First-principles data

[PBEsol] Ca5Hf4O13 [Cmc21] (remark: not checked against measurements): low-frequency dielectric constant (at 0 K) = 24.7